1. ordered Hf₀.₅Zr₀.₅O₂ in No. 7, S substitutional on O, ordered alloy, ground-state structure in each charge state: r2SCAN meta-GGA (remark: the supercell may bias an open shell's anisotropy; not checked against measurements) change in formation energy per unit tensile biaxial strain in the (001) plane for charge state -1 with the Fermi level at the valence band maximum -223 meV/%, strain derivative of the defect formation energy under uniaxial tension along [100], charge state -1, Fermi level at the VBM -49 meV/%
2. a regular O atom near the interface of amorphous HfO2 on amorphous In2O3, 0.5 Å into the amorphous In2O3 from interface 2, total charge +1, reaction: O-H → H on another O, sought towards the channel's middle: r2SCAN meta-GGA (remark: one path at one site in one model; the products have a lower arrangement; not checked against measurements) activation energy of the reverse reaction 0.13 eV, energy change of the reaction (products minus reactants) 0.26 eV
3. bare cubic TaN(100), distorted, surface Ta atom (bonded to 5 N, and to F of the adsorbate; 0.6 Å below the adsorbate-free surface's top heavy atom; one of 4 alike) beside intact adsorbed MoF6, coverage 0.65 per nm²: r2SCAN ΔSCF on r2SCAN+rVV10 geometries (remark: its lab check passed, but had no case like this; the thin slab distorts; the surface is metastable, as it has a lower form; the slab is probably too thin, so it may be 0.4 eV off; its calibration, in a metal, may not carry over; at best metastable, as a reacted form is lower) Fermi-referenced Ta 4f7/2 XPS binding energy calibrated to a single measured peak 24.14 eV
4. uncovered (111) face of platinum, C atom (in C9H9O3Ru; bonded to 2 H, C and Ru; C-C 1.43 Å, C-Ru 2.18 Å) of the adsorbed product of the step Ru(dmbd)(CO)3 → C9H9O3Ru* + H* (Ru(dmbd)(CO)3 dissociates at a C-H bond of one of the diene's methyls; dmbd = 2,3-dimethylbutadiene), surface coverage 0.94 nm⁻²: r2SCAN ΔSCF on r2SCAN+rVV10 geometries (remark: its lab check passed, but had no case like this; the program warned about the relaxation's electronic state; the product may have lower forms; a charge-transfer final state, so the main line may lie higher) Fermi-referenced C 1s XPS binding energy calibrated to a single measured peak 283.91 eV
5. adlayer of tmeda on Al/Co-terminated CoAl(110), 1.6 nm² cell, tmeda: tetramethylethylenediamine: rev-vdW-DF2 (remark: not checked against measurements; at best metastable in rev-vdW-DF2) E_ads per adsorbate at 2.5 nm⁻² (average, negative = bound) -0.80 eV
6. short-circuited metal-insulator-metal stack (metal: Al(111), insulator: wurtzite Al₀.₆₇Sc₀.₃₃N(0001)), 8 cation planes thick, ordered alloy with zigzag chains of the rarer cation, fcc Al strained to fit the film, abrupt single-domain model, with 1/3 H added for each outermost cation at its top interface, polarized away from the top interface: PBEsol with a finer k-mesh on r2SCAN+rVV10 geometries (remark: not checked against measurements; an electrode reconstructed; an electrode reconstructed in the reference capacitor; includes any change in the interface's reconstruction) energy change from the stoichiometric interface (relative to H2 at 0 K, uncorrected) 0.07 eV per H added
7. α-quartz SiO2 in P3221, vacancy of O, charge +2, atom: O with 3 Si at 1.77 to 1.81 Å, 1.8 Å from the defect: r2SCAN ΔSCF (remark: such values missed their lab check) O 1s core-level binding energy shift from the defect-free crystal 3.58 eV, initial-state term of ΔEB(O 1s) (defective minus perfect crystal) 3.96 eV, screening contribution to the O 1s binding-energy shift with respect to the pristine crystal -0.38 eV
8. amorphous Ta2O5 with 4.7 OH per nm², MoO2Cl2 adsorbed, 1.27 nm² cell: optB88-vdW//r2SCAN+rVV10 (remark: not checked against measurements; includes a surface proton's move; one patch of a glass that a learned potential made; the slab has a lower form) ΔE_ads for the molecularly adsorbed state (negative = stable) -1.67 eV